DFT results

crystal; symmetry; case; theory; result
ordered Hf0.25Zr0.75N; R-3m, rhombohedral; Sn-for-Zr substitution (Sn(Zr)) (site 2 of 2), 1 in 12; SCAN; near-Fermi-level density of states (DOS, window half-width ≈ 0.4 eV) 0.330 states/eV per atom
BiRb2AsO6; Fm-3m, cubic; -; LDA; "near-Fermi-level density of states (DOS, window half-width ≈ 0.4 eV) 0.573 states/eV per atom; shear modulus (VRH average) 78.76 GPa; isotropic Young's modulus in the Voigt–Reuss–Hill (VRH) scheme 174.4 GPa; highest Γ-point phonon frequency of the simulation cell 520.9 cm-1; mixing energy relative to RbBiO3 and RbAsO3 in the Pm-3m structure -50.66 meV/atom; Voigt-Reuss-Hill Poisson ratio ν_VRH 0.107"